{"formula": "La2PSb", "sg": "No. 123", "xc": "MACE-MPA-0 (machine-learned potential)", "formation energy from the elements [eV atom⁻¹]": -1.34}
{"formula": "CdAl4P4Se", "sg": "No. 160", "xc": "PBEsol", "formation energy from the elements [eV atom⁻¹]": -0.55}
{"formula": "Ga3AlAsSb3", "sg": "Pmm2", "xc": "HSE06", "formation energy from the elements [eV atom⁻¹]": -0.31}
{"formula": "MgSc2HfO6", "sg": "No. 148", "xc": "BLYP", "formation energy from the elements [eV atom⁻¹]": -3.44}
{"formula": "CsBiSTe", "sg": "No. 160", "xc": "PET-OMat-S+D3(BJ) (machine-learned potential)", "formation energy from the elements [eV atom⁻¹]": -0.74}
{"formula": "HfCu3S4", "sg": "No. 121", "xc": "HSE06", "formation energy from the elements [eV atom⁻¹]": -0.72}
{"formula": "Heusler TiPd2Sn", "sg": "No. 225", "xc": "PET-OMat-S (machine-learned potential)", "formation energy from the elements [eV atom⁻¹]": -0.61}
{"formula": "InGa7As8", "sg": "No. 160", "xc": "PBEsol", "formation energy from the elements [eV atom⁻¹]": -0.29}
{"formula": "Ru5TiSi4", "sg": "No. 123", "xc": "MS2", "remark": "doubtful: it includes the strain energy of another functional's geometry", "formation energy from the elements [eV atom⁻¹]": -0.61}
{"formula": "PbPtO4", "sg": "I41md", "xc": "HSE06", "formation energy from the elements [eV atom⁻¹]": -0.60}
{"formula": "BeInAlSe4", "sg": "No. 82", "xc": "PET-OMat-S (machine-learned potential)", "formation energy from the elements [eV atom⁻¹]": -0.73}
{"formula": "BaAg2AlSn", "sg": "No. 44", "xc": "HSE06", "remark": "doubtful: it includes the strain energy of another functional's geometry", "formation energy from the elements [eV atom⁻¹]": -0.33}
{"formula": "ThCl4", "sg": "I41/amd", "xc": "PET-OMat-S (machine-learned potential)", "formation energy from the elements [eV atom⁻¹]": -2.38, "observed": "formation enthalpy = -284.9 kcal/mol (298 K)"}
{"formula": "Au2ZnSiS4", "sg": "Pmn21", "xc": "HSE06", "remark": "doubtful: it includes the strain energy of another functional's geometry", "formation energy from the elements [eV atom⁻¹]": -0.42}
{"formula": "K3In2Cl5", "sg": "No. 139", "xc": "mBEEF", "formation energy from the elements [eV atom⁻¹]": -1.72}
{"formula": "MoTi5C4Si2", "sg": "P3m1", "xc": "GAM", "remark": "doubtful: it includes the strain energy of another functional's geometry", "formation energy from the elements [eV atom⁻¹]": -0.39}
{"formula": "TaO2H", "sg": "No. 160", "xc": "LDA", "formation energy from the elements [eV atom⁻¹]": -1.95}
{"formula": "Cs2InAs", "sg": "No. 38", "xc": "SCAN+rVV10", "formation energy from the elements [eV atom⁻¹]": -0.45}
{"formula": "MnFe2Ga", "sg": "Fm-3m", "xc": "SevenNet-l3i5 (machine-learned potential)", "remark": "not the ground state", "formation energy from the elements [eV atom⁻¹]": -0.10}
{"formula": "CaZn4", "sg": "No. 139", "xc": "PET-MAD-S 1.6 (machine-learned potential)", "remark": "doubtful: it relaxed to a cell whose proportions differ from the given one's by over 8%", "formation energy from the elements [eV atom⁻¹]": -0.27}
{"formula": "NbTiAl", "sg": "Imma", "xc": "PBEsol", "formation energy from the elements [eV atom⁻¹]": -0.16}
{"formula": "Sr3AsClBr2", "sg": "No. 123", "xc": "LAK", "formation energy from the elements [eV atom⁻¹]": -2.23}
{"formula": "Sc3In2GaN6", "sg": "No. 156", "xc": "PET-OMat-S (machine-learned potential)", "formation energy from the elements [eV atom⁻¹]": -0.89}
{"formula": "Rh2PtSn", "sg": "No. 123", "xc": "N12", "formation energy from the elements [eV atom⁻¹]": -0.41}